Computed values

- TaNb2V3Mn6 (#65): MS2 (remark: doubtful: it includes the strain energy of another functional's geometry) ΔE_f -0.27 eV atom⁻¹
- Ba2SrW2O9 (#166), sheared by +1.12% between the [1-100] and [0001] axes: DFT-PBEsol (remark: without LO-TO splitting) top zone-centre optical mode 872 cm^-1
- PbZn3SSe3 (#25): DFT-HSE06 computed electronic band gap 1.42 eV
- HgPbZn3S3Te2 (#8): DFT-HSE06 computed E_g (direct) 1.828 eV
- CdHg4Se3Te2 (#44), -0.8% biaxial strain parallel to (001): DFT-r2SCAN a 4.467 angstrom, length of lattice vector b 4.467 angstrom, length of lattice vector c 31.73 angstrom, calculated density 7.381 g cm⁻³, average nearest-neighbor distance 2.714 angstrom, min. Cd–1NN distance 2.675 angstrom
- Mg3RhCu2 (#164): AM05 ΔE_f -0.17 eV atom⁻¹
- V2Fe (#63): DFT-r2SCAN compression modulus 237 GPa
- In4AlAs3Sb2 (R3m), -1.5% biaxial strain in the (0001) plane: MACE-MPA-0 (machine-learned potential) lowest zone-center optical phonon frequency (negative if imaginary) 26.36 cm^-1
- RbAlTe2 (#15): mBEEF (remark: doubtful: it relaxed to a cell whose proportions differ from the given one's by over 8%) mean atomic volume 41.4 Å3/atom
- Ti2RhPtSi2 (#187): DFT-r2SCAN mean atomic volume 14.2 Å3/atom
- HfAlSi (#43): SOGGA computed electronic band gap 0.00 eV
- Ni6Ge2Si (#189): PET-OMat-S (machine-learned potential) elastic stiffness c44 91.94 GPa, isotropic Poisson ratio (VRH) 0.377, v_L (polycrystal) 4.838 km s⁻¹, transverse sound velocity v_t of the polycrystalline aggregate 2.147 km s⁻¹, elastic-constant Debye temperature T_D 317.5 K
- Ga3AlPSb3 (Amm2): DFT-PBEsol elastic-constant Debye temperature T_D 282.5 K
- PbCdSnSe3 (#156): DFT-HSE06 elastic stiffness c13 41.69 GPa, elastic stiffness c33 79.76 GPa, elastic stiffness c44 21.43 GPa, isotropic Poisson ratio (VRH) 0.336, v_L (polycrystal) 3.441 km s⁻¹, transverse sound velocity v_t of the polycrystalline aggregate 1.710 km s⁻¹
- CuAl4Si (#141): DFT-PBEsol compression modulus 90 GPa
- Pb2CdI6 (#162), under biaxial strain of -2.25% in the (0001) plane, other dimensions fixed: PET-OMAD-S+D3(BJ) (machine-learned potential) lowest zone-center optical phonon frequency (negative if imaginary) 10.83 cm^-1
- CoPtCu10 (C2/m): MACE-MPA-0 (machine-learned potential) mean atomic volume 12.3 Å3/atom
- Zn3TeS2 (#24), +2% biaxial strain parallel to (001): DFT-r2SCAN lowest zone-center optical phonon frequency (negative if imaginary) 53.83 cm^-1, mean clamped-ion dielectric constant 8.423, orientationally averaged refractive index in the long-wavelength limit 2.902
- lithium aluminum disulfide (#164): PET-MAD-S 1.6 (machine-learned potential) compression modulus 66 GPa
- scandium sesquisulfide (#148), pressurized to 2 GPa: AM05 mean atomic volume 20.6 Å3/atom
- Cu3VSe3Te (#160): LDA+U elastic-constant Debye temperature T_D 230.2 K
- ordered HgSe0.4Te0.6 (#160), uniaxial strain ∥ [1-100]: -0.75%: DFT (LDA) computed electronic band gap 0.00 eV
- Mo2IrNi (#47): DFT-r2SCAN ΔE_f -0.14 eV atom⁻¹
- CuPN2 (I-42d), +2.25% uniaxial strain along [110], other dimensions held: SG4 elastic strain energy 4.981 meV/atom, uniaxial stress (tension positive) 7.655 GPa